First-principles data

At the DFT-HSE06 level, LaAl2B2 (P-3m1) shows a V/N of 16 Å³ per atom.